DFT results

Q: What does r2SCAN+rVV10 on rev-vdW-DF2 geometries give for an ordered monolayer of the sulfonic acid C6H6O3S (R-SO3H → RSO3* + ½ H2, R = phenyl) on unmodified TiN (100) surface (molecules packed at 4.48 per nm², 2 to a cell) (remark: not checked against measurements)?
A: The per-molecule reaction energy ΔEr (from the uncoated surface and gaseous reactant, ΔEr < 0 favorable) is -3.05 eV and the substrate work function before coating is 2.79 eV.